{"compound": "NiO", "space_group": "P63/mmc", "method": "r²SCAN+U", "maximal altermagnetic spin-splitting energy [eV]": 0.15, "altermagnetic (AM) stabilisation energy ΔE = min(E_non-AM) − min(E_AM) [meV per magnetic atom]": 11.2}